Computed values

Formula; Case; Theory; Remark; Result
O-vacancy defect near the interface of an amorphous SiO2 film on amorphous InGaZnO4; within non-crystalline SiO2, 5.6 Å from interface no. 1; HISS; "one site in one model; one charge is only metastable; a lower state of another sort isn't counted; the same calculation in HSE06 missed its lab check"; Et − Ev (+2/+1), a-InGaZnO4 3.97 eV
indium gallium oxide (amorphous, 2 In per 1 Ga); "O atom (bonded to 3 In and 1 Ga; 2.79 Å from the defect) at an O vacancy with one H 4.1 Å away (charge -1; as H on metal; the missing O was bonded to 1 In and 2 Ga; the metals nearest to the vacant site are In at 1.6 Å, In at 1.6 Å, In at 2.9 Å, In at 3.2 Å and Ga at 3.5 Å)"; DFT (r2SCAN); "not checked against measurements; a learned potential made the glass; metals trap two of the electrons, and in HSE06 such forms are almost never as stable as charge +1; without the cell's charged background, about 0.2 eV higher per unit of positive charge; with the core hole its sign may differ"; "initial-state O 1s core-level binding energy shift relative to the O average in the defect-free film 0.02 eV; ΔEB(O 1s, initial state) with respect to the same site in the defect-free cell -0.57 eV"
the reaction cyclo[CH(O)CHCHCH2CHCH]* + O* → cyclo[CH(O)CHCHCHCHCH]* + OH* on Rh(100); -; rev-vdW-DF2; not checked against measurements; energy change of the surface reaction, each species adsorbed on its own -0.45 eV
diffusion of the pair of substitutional As and a vacancy on Si sites along the Σ11 (113)[1-10] symmetric tilt grain boundary in fluorite NiSi2; -; DFT-PBEsol; not checked against measurements; energy change on moving the defect from bulk NiSi2 to the boundary (negative if energetically favourable) -0.90 eV
W(110) with subsurface interstitial B; B in its lowest-energy position at depths up to 2.15 Å, 1.8 atoms nm⁻²; RPBE on rescaled rev-vdW-DF2 geometries; the same calculation in rev-vdW-DF2 missed its lab check on pure metals; "B absorption energy E_abs referenced to gas-phase BH3 − 3/2 H2 (negative values are exothermic) 0.22 eV; energy with respect to surface-adsorbed B 1.20 eV"
In-doped Zn2SnO4 (P4122), 12.5% In_Zn, 3.1×10²¹ cm⁻³; neutral charge state, periodic dopant images, 4 O nearest neighbours, cell held at the pristine r2SCAN lattice, site symmetry 2; DFT (r2SCAN); "not checked against measurements; another form is close in energy, and other methods may prefer it"; "c-axis lattice strain upon cell relaxation 1.114 %; relative change in lattice parameter perpendicular to c at zero stress 1.154 %; doping-induced linear strain coefficient β (ε = βN) 3.70 Å3; computed strain-induced band-gap shift (dopant lattice strain only) -0.141 eV"
substitutionally Br-doped w-CdS (P6₃mc), Br_S at 1.39% site fraction of the S sublattice, 2.8×10²⁰ cm⁻³; neutral dopants in a periodic supercell, lattice constants fixed at the undoped r2SCAN+rVV10 values, without SOC; DFT (r2SCAN); the same calculation in HSE06 missed its lab check; "c-axis optical effective mass of the undoped host at the same electron density in the rigid-band approximation 0.287 mₑ; basal-plane (⊥ c) electron conductivity mass of the pristine host under equivalent rigid-band n-type doping 0.314 mₑ"
amorphous In-Ga-Zn oxide (In:Ga:Zn = 3:1:1); "In atom (neighbours O at 2.13, 2.13, 2.16, 2.20 and 2.31 Å; H at 2.02 Å; nearest metal Ga at 3.02 Å; 2.02 Å from the defect) at an O vacancy holding one H (charge -1; as H on metal; the missing O was bonded to 4 In; nearest metals In at 2.2 Å, In at 2.3 Å, In at 2.5 Å, In at 2.6 Å and Ga at 3.5 Å)"; r²SCAN ΔSCF; "not checked against measurements; a learned potential made the glass; it may ionize in a larger cell; metals trap two of the electrons, and in HSE06 such forms are almost never as stable as charge +1; without the cell's charged background, about 0.2 eV higher per unit of positive charge"; In 3d chemical shift in binding energy, referenced to the average of all In sites in the defect-free film 0.30 eV